{"formula": "amorphous multicomponent oxide with In, Ga and Zn cations in a mole ratio of 1:3:2", "case": "Ga atom (bonded to 4 O; 3.77 Å from the defect) at an O vacancy (charge +2; the missing O was bonded to 3 Ga; nearest metals Ga at 1.7 Å, Ga at 1.9 Å, Zn at 3.1 Å, Zn at 3.3 Å and Ga at 3.4 Å)", "xc": "r²SCAN", "remark": "not checked against measurements; a learned potential made the glass; includes a lasting rearrangement of the glass; without the cell's charged background, about 0.2 eV higher per unit of positive charge; with the core hole its sign may differ", "initial-state Ga 1s binding-energy shift (relative to its element's mean in the defect-free film) [eV]": -0.35, "initial-state Ga 1s binding-energy shift (relative to the same atom without the defect) [eV]": 0.00}
{"formula": "am-Ga2O3", "case": "Ga atom (bonded to 5 O; 2.51 Å from the defect) at interstitial H (charge -1; as a hydroxyl; nearest metals Ga at 2.4 Å, Ga at 2.5 Å, Ga at 2.5 Å, Ga at 2.6 Å and Ga at 2.9 Å)", "xc": "r²SCAN", "remark": "not checked against measurements; a learned potential made the glass; metals trap two of the electrons, and in HSE06 such forms are almost never as stable as charge +1; without the cell's charged background, about 0.2 eV higher per unit of positive charge; with the core hole its sign may differ", "initial-state Ga 1s binding-energy shift (relative to its element's mean in the defect-free film) [eV]": 0.05, "initial-state Ga 1s binding-energy shift (relative to the same atom without the defect) [eV]": -0.03}
{"formula": "a-InGaZnO4 (cooling rate 270 K/ps)", "case": "Ga atom (bonded to 4 O; 2.98 Å from the defect) at interstitial H (charge +1; as a hydroxyl; nearest metals Zn at 2.4 Å, Zn at 2.6 Å, In at 2.7 Å, Ga at 3.0 Å and In at 3.0 Å)", "xc": "r²SCAN", "remark": "not checked against measurements; a learned potential made the glass; includes a lasting rearrangement of the glass; without the cell's charged background, about 0.2 eV higher per unit of positive charge; with the core hole its sign may differ", "initial-state Ga 1s binding-energy shift (relative to its element's mean in the defect-free film) [eV]": -0.06, "initial-state Ga 1s binding-energy shift (relative to the same atom without the defect) [eV]": 0.04}
{"formula": "amorphous multicomponent oxide with In, Ga and Zn cations in a mole ratio of 3:1:1", "case": "Ga atom (neighbours O at 1.84, 1.88 and 1.89 Å; H at 1.59 Å; nearest metal Ga at 2.88 Å; 1.59 Å from the defect) at an O vacancy holding one H (charge -1; as H on metal; the missing O was bonded to 2 In and 1 Ga; nearest metals Ga at 1.9 Å, In at 2.2 Å, In at 2.5 Å, In at 3.5 Å and In at 3.7 Å)", "xc": "r²SCAN", "remark": "not checked against measurements; a learned potential made the glass; it may ionize in a larger cell; metals trap two of the electrons, and in HSE06 such forms are almost never as stable as charge +1; without the cell's charged background, about 0.2 eV higher per unit of positive charge; with the core hole its sign may differ", "initial-state Ga 1s binding-energy shift (relative to its element's mean in the defect-free film) [eV]": 0.40, "initial-state Ga 1s binding-energy shift (relative to the same atom without the defect) [eV]": 0.08}
{"formula": "amorphous multicomponent oxide with In, Ga and Zn cations in a mole ratio of 2:1:1", "case": "Ga atom (bonded to 4 O; 3.22 Å from the defect) at an O vacancy holding one H (charge -1; as H on metal; the missing O was bonded to 2 Ga and 1 Zn; nearest metals Ga at 1.7 Å, Ga at 1.9 Å, Zn at 2.4 Å, Ga at 2.6 Å and Ga at 3.7 Å)", "xc": "r²SCAN", "remark": "not checked against measurements; a learned potential made the glass; the structure isn't a minimum in HSE06; metals trap two of the electrons, and in HSE06 such forms are almost never as stable as charge +1; without the cell's charged background, about 0.2 eV higher per unit of positive charge; with the core hole its sign may differ", "initial-state Ga 1s binding-energy shift (relative to its element's mean in the defect-free film) [eV]": -0.05, "initial-state Ga 1s binding-energy shift (relative to the same atom without the defect) [eV]": -0.03}
{"formula": "amorphous multicomponent oxide with In, Ga and Zn cations in a mole ratio of 5:1:6", "case": "Ga atom (bonded to 4 O; 3.42 Å from the defect) at interstitial H (charge -1; as H on metal; nearest metals Zn at 1.7 Å, Zn at 1.8 Å, Zn at 2.7 Å, Zn at 3.1 Å and Zn at 3.2 Å)", "xc": "r²SCAN", "remark": "not checked against measurements; a learned potential made the glass; usually not the lowest form at this charge; without the cell's charged background, about 0.2 eV higher per unit of positive charge; with the core hole its sign may differ", "initial-state Ga 1s binding-energy shift (relative to its element's mean in the defect-free film) [eV]": 0.40, "initial-state Ga 1s binding-energy shift (relative to the same atom without the defect) [eV]": -0.02}
{"formula": "amorphous indium gallium oxide with an atomic In:Ga ratio of 1:2", "case": "Ga atom (neighbours O at 1.83, 1.93, 1.93 and 2.34 Å; H at 1.53 Å; nearest metal Ga at 3.00 Å; 1.53 Å from the defect) at an O vacancy holding one H (charge -1; as H on metal; the missing O was bonded to 1 In and 3 Ga; nearest metals In at 2.0 Å, Ga at 2.1 Å, Ga at 2.2 Å, Ga at 2.4 Å and Ga at 3.2 Å)", "xc": "r²SCAN", "remark": "not checked against measurements; a learned potential made the glass; metals trap two of the electrons, and in HSE06 such forms are almost never as stable as charge +1; without the cell's charged background, about 0.2 eV higher per unit of positive charge; with the core hole its sign may differ", "initial-state Ga 1s binding-energy shift (relative to its element's mean in the defect-free film) [eV]": -0.18, "initial-state Ga 1s binding-energy shift (relative to the same atom without the defect) [eV]": -0.47}
{"formula": "amorphous gallium zinc oxide with an atomic Ga:Zn ratio of 2:1", "case": "Ga atom (bonded to 4 O; 3.52 Å from the defect) at an O vacancy holding one H (charge +1; as H on metal; the missing O was bonded to 2 Ga and 1 Zn; nearest metals Ga at 1.8 Å, Zn at 2.0 Å, Ga at 2.5 Å, Zn at 3.1 Å and Ga at 3.3 Å)", "xc": "r²SCAN", "remark": "not checked against measurements; a learned potential made the glass; without the cell's charged background, about 0.2 eV higher per unit of positive charge; with the core hole its sign may differ", "initial-state Ga 1s binding-energy shift (relative to its element's mean in the defect-free film) [eV]": -0.39, "initial-state Ga 1s binding-energy shift (relative to the same atom without the defect) [eV]": 0.06}
{"formula": "amorphous multicomponent oxide with In, Ga and Zn cations in a mole ratio of 2:3:1", "case": "Ga atom (neighbours O at 1.81, 1.81, 1.83 and 1.94 Å; nearest metal Zn at 2.79 Å; 2.73 Å from the defect) at an O vacancy (charge +2; the missing O was bonded to 2 Ga and 1 Zn; nearest metals Zn at 1.6 Å, Ga at 2.4 Å, Ga at 2.7 Å, Zn at 3.5 Å and Ga at 3.5 Å)", "xc": "r²SCAN", "remark": "not checked against measurements; a learned potential made the glass; without the cell's charged background, about 0.2 eV higher per unit of positive charge; with the core hole its sign may differ", "initial-state Ga 1s binding-energy shift (relative to its element's mean in the defect-free film) [eV]": 0.19, "initial-state Ga 1s binding-energy shift (relative to the same atom without the defect) [eV]": 0.65}
{"formula": "amorphous In-Ga-Zn oxide (In:Ga:Zn = 1:2:1)", "case": "Ga atom (with a share of the trapped electrons; neighbours O at 1.85, 1.92 and 1.97 Å; nearest metal Zn at 2.44 Å; 1.44 Å from the defect) at an O vacancy holding one H (charge -1; as H on metal; the missing O was bonded to 3 Ga; nearest metals Ga at 1.4 Å, Zn at 2.0 Å, Ga at 2.3 Å, Zn at 3.0 Å and Ga at 3.2 Å)", "xc": "r²SCAN", "remark": "not checked against measurements; a learned potential made the glass; metals trap two of the electrons, and in HSE06 such forms are almost never as stable as charge +1; without the cell's charged background, about 0.2 eV higher per unit of positive charge; with the core hole its sign may differ", "initial-state Ga 1s binding-energy shift (relative to its element's mean in the defect-free film) [eV]": -0.15, "initial-state Ga 1s binding-energy shift (relative to the same atom without the defect) [eV]": -0.05}
{"formula": "amorphous indium gallium oxide with an atomic In:Ga ratio of 1:5", "case": "Ga atom (bonded to 4 O; 3.36 Å from the defect) at an O vacancy holding one H (charge +1; as H on metal; the missing O was bonded to 3 Ga; nearest metals Ga at 1.9 Å, Ga at 2.1 Å, Ga at 2.3 Å, In at 3.0 Å and Ga at 3.4 Å)", "xc": "r²SCAN", "remark": "not checked against measurements; a learned potential made the glass; without the cell's charged background, about 0.2 eV higher per unit of positive charge; with the core hole its sign may differ", "initial-state Ga 1s binding-energy shift (relative to its element's mean in the defect-free film) [eV]": 0.54, "initial-state Ga 1s binding-energy shift (relative to the same atom without the defect) [eV]": -0.05}
{"formula": "amorphous multicomponent oxide with In, Ga and Zn cations in a mole ratio of 3:2:1", "case": "Ga atom (bonded to 5 O; to 6 O without the defect; 2.06 Å from the defect) at an O vacancy (charge 0; the missing O was bonded to 3 In and 1 Ga; nearest metals In at 1.4 Å, Ga at 2.1 Å, In at 2.3 Å, In at 2.6 Å and Zn at 3.3 Å)", "xc": "r²SCAN", "remark": "not checked against measurements; a learned potential made the glass; it may ionize in a larger cell; with the core hole its sign may differ", "initial-state Ga 1s binding-energy shift (relative to its element's mean in the defect-free film) [eV]": 0.12, "initial-state Ga 1s binding-energy shift (relative to the same atom without the defect) [eV]": 0.39}